Simulation summary

We ran PBE on a nitrogen substitutional on oxygen (next to 1 Mg and 3 Zn) in trigonal ordered Mg0.5Zn0.5O (P3m1) (+2.4% equibiaxial strain parallel to (0001), N doping level 8.33%) and found that its net spin moment of the cell is 1 μB and its largest spin moment on one atom is 0.423 μB.

When Cd substituting for Li in LiAlO2 (P41212) (12.5% Cd) is calculated with revPBE (remark: doubtful), the net spin moment of the cell is 0.260 μB and the largest spin moment on one atom is 0.083 μB.

We ran PBEsol on Pb substituting for In (site 2 of 2) in In2GaAlO6 (R3) (1 in 8) (remark: doubtful) and found that its net spin moment of the cell is 0.926 μB.

We ran HSE06 on a bismuth substitutional on sulfur (site 2 of 3) in trigonal MoS3SeW (P3m1) (with 8.33% bismuth) (remark: doubtful: the k-mesh, or the interpolation on it, may be too coarse) and found that its net spin moment of the cell is 0.000 μB and its largest spin moment on one atom is 0.000 μB.

When neutral interstitial aluminum in wurtzite AlN (P63mc) (48-atom supercell) is calculated with PBE, the net spin moment of the cell is 1 μB and the largest spin moment on one atom is 0.036 μB.

We ran PBEsol on a neutral manganese vacancy in trigonal Li2MnN2 (P-3m1) (45-atom supercell) and found that its net spin moment of the cell is 20 μB and its largest spin moment on one atom is 2.364 μB.

We ran PBE on a sulfur substitutional on chlorine (next to 1 Cd and 1 Pb) in tetragonal CdCl6Cs2Pb (P4/mmm) (sublattice concentration 1/24) (remark: doubtful: the moment doesn't fit the electron count, so bands are partly filled on this k-mesh) and found that its net spin moment of the cell is 0.750 μB and its largest spin moment on one atom is 0.371 μB.

When Cd substituting for In in In2S3 (R-3c) (1 in 12) is calculated with PBE (remark: doubtful), the net spin moment of the cell is 0.950 μB.

When a neutral H vacancy (site 2 of 2) in H4CdZnO4 (P2/m) (30-atom cell) is calculated with rev-vdW-DF2, the net spin moment of the cell is 0.992 μB and the largest spin moment on one atom is 0.291 μB.

When a neutral strontium vacancy in tetragonal MoO6Sr2Zn (30-atom supercell) is calculated with PBE, the net spin moment of the cell is 0.023 μB and the largest spin moment on one atom is 0.026 μB.

When a neutral silicon vacancy in Ni2O4Si spinel (28-atom supercell) is calculated with LDA, the net spin moment of the cell is 12.01 μB and the largest spin moment on one atom is 1.442 μB.

When Pb substituting for Tl in Tl2SiF6 (Fm-3m) (1 in 8) is calculated with PBEsol, the net spin moment of the cell is 0.999 μB and the largest spin moment on one atom is 0.311 μB.

When a neutral Ga vacancy (site 1 of 2) in Sc3Ga2AlN6 (Cm) (36-atom cell) is calculated with PBE, the net spin moment of the cell is 3 μB and the largest spin moment on one atom is 0.494 μB.

We ran PBE on a neutral nitrogen vacancy (next to 1 In, 3 Sc and 2 Y) in tetragonal InN4Sc2Y (I-4m2) (32-atom supercell) (remark: doubtful) and found that its net spin moment of the cell is 0.256 μB and its largest spin moment on one atom is 0.017 μB.

We ran AM05 on Al substituting for Zn (site 5 of 6) in Zn6S4SeTe (P3m1) (16.7% Al) (remark: doubtful) and found that its net spin moment of the cell is 0.229 μB and its largest spin moment on one atom is 0.032 μB.

When a neutral hafnium vacancy in rhombohedral C2HfSi (R3m) (28-atom supercell) is calculated with LDA, the net spin moment of the cell is 2 μB and the largest spin moment on one atom is 0.378 μB.